DFT results

We ran r2SCAN+SOC on tungsten diphosphide [C2/m, #12] (+3% biaxial strain parallel to (100)) and found that its D(E) averaged from about 0.2 eV below to about 0.2 eV above EF is 0.268 states/eV per atom.
We ran PBEsol on HfTi2SiC4 [P3m1, #156] (-0.8% biaxial strain parallel to (0001)) and found that its E_strain is 1.229 meV/atom and its mean in-plane normal stress in the tension-positive convention is -1.947 GPa.
When Sc2GeS [R-3m] is calculated with r²SCAN, the D(E) averaged from about 0.2 eV below to about 0.2 eV above EF is 0.225 states/eV per atom, the ⟨vF⟩ is 5.159 10⁵ m/s, the polarization-averaged intraband plasma energy is 2.855 eV, the ωp (basal plane) is 3.011 eV, the free-carrier plasma energy in the c direction is 2.513 eV and the ⟨ρλ⟩ (orientational average) is 34.39 10⁻¹⁶ Ω m².
We ran MACE-MPA-0 (machine-learned potential) on ordered WGe0.5Si0.5 [Fm-3m, #225] and found that its Voigt–Reuss–Hill shear modulus is 45.15 GPa, its E_Hill is 127.6 GPa, its elastic stiffness c11 is 300.5 GPa, its elastic stiffness c12 is 216.2 GPa, its elastic stiffness c44 is 47.28 GPa and its Hill-averaged Poisson ratio is 0.413.